Computed values

Calculations on NO adsorbed on bare W(110) (coverage 0.88 per nm², intact) with RPBE (remark: at best metastable, as a reacted form is lower in r2SCAN+rVV10) yield a shortest O(adsorbate)-W(surface) bond length of 1.98 Å.